First-principles data

tetragonal rutile tin(IV) oxide, gold replacing tin, charge -1, spin 1, about D2h symmetry, nucleus: Sn with 6 O at 2.02 to 2.08 Å, 3.2 Å from the atom with the most spin, mean of 2 alike by PBEsol on HSE06 geometries (remark: the ground state is unsure; the isotropic part lacks core polarization) => ¹¹⁹Sn isotropic hyperfine parameter 62.5 MHz, axial component b of the tin-119 hyperfine tensor (A∥ = A_iso + 2b) -5.32 MHz
baddeleyite-type hafnium(IV) oxide, defect pair of tin replacing hafnium and titanium replacing hafnium, charge +1, spin 1/2, about C1 symmetry, nucleus: Sn with 7 O at 2.03 to 2.37 Å, part of the defect, 2.27 Å from the atom with the most spin by DFT-HSE06 (remark: the isotropic part lacks core polarization) => ¹¹⁹Sn isotropic hyperfine parameter 70.6 MHz, axial component b of the tin-119 hyperfine tensor (A∥ = A_iso + 2b) 3.48 MHz